compound & symmetry & system & method & result \\
\hline
SrAg2S2 & I41/amd & +1% uniaxial strain along [110] & DFT-HSE06 & unit-cell edge length a 6.177 angstrom; cell parameter along the c axis 12.79 angstrom; mass per unit volume 5.001 g/cm³; mean nearest-neighbour (NN) spacing 2.504 angstrom; minimum distance from S to its nearest neighbors 2.386 angstrom; longest center-to-vertex distance in the S coordination polyhedron 2.386 angstrom \\
PtNiCuAl3 & P4mm, No. 99 & - & DFT-r2SCAN & unit-cell edge length a 2.980 angstrom; cell parameter along the c axis 8.805 angstrom; mass per unit volume 8.457 g/cm³; mean nearest-neighbour (NN) spacing 2.545 angstrom \\
Y3Au2In & P4/mmm & - & DFT-r2SCAN & unit-cell edge length a 3.614 angstrom; cell parameter along the c axis 11.13 angstrom; mass per unit volume 8.855 g/cm³; mean nearest-neighbour (NN) spacing 3.119 angstrom; average distance from Au to its 8 nearest neighbors 3.108 angstrom \\
Tl2PbI4 & C2/m, No. 12 & - & DFT-PBEsol & unit-cell edge length a 15.55 angstrom; unit-cell edge length b 4.644 angstrom; cell parameter along the c axis 9.319 angstrom; mass per unit volume 6.259 g/cm³; mean nearest-neighbour (NN) spacing 3.241 angstrom; interaxial angle β in the conventional cell 117.7 degrees \\
ordered Mg0.75Zn0.25O & Pm-3m, No. 221 & P = 20 GPa & DFT-r2SCAN & unit-cell edge length a 4.089 angstrom; mass per unit volume 4.912 g/cm³; mean nearest-neighbour (NN) spacing 2.045 angstrom; minimum distance from Mg to its nearest neighbors 2.045 angstrom; longest center-to-vertex distance in the Mg coordination polyhedron 2.045 angstrom; relative change in volume ΔV/V0 -8.908 % \\
Bi3AsSe6 & R3m, No. 160 & - & r2SCAN+D3(BJ) & unit-cell edge length a 4.048 angstrom; cell parameter along the c axis 57.87 angstrom; mass per unit volume 7.132 g/cm³; mean nearest-neighbour (NN) spacing 2.831 angstrom; minimum distance from As to its nearest neighbors 2.685 angstrom; longest center-to-vertex distance in the As coordination polyhedron 2.866 angstrom \\
B4CO4 & I-4, No. 82 & P = 10 GPa & DFT-r2SCAN & unit-cell edge length a 5.644 angstrom; cell parameter along the c axis 3.647 angstrom; mass per unit volume 3.409 g/cm³; mean nearest-neighbour (NN) spacing 1.492 angstrom; minimum distance from B to its nearest neighbors 1.485 angstrom; longest center-to-vertex distance in the B coordination polyhedron 1.546 angstrom \\
VMo2 & P-3m1, No. 164 & - & DFT-r2SCAN & unit-cell edge length a 4.356 angstrom; cell parameter along the c axis 2.701 angstrom; mass per unit volume 9.087 g/cm³; mean nearest-neighbour (NN) spacing 2.668 angstrom \\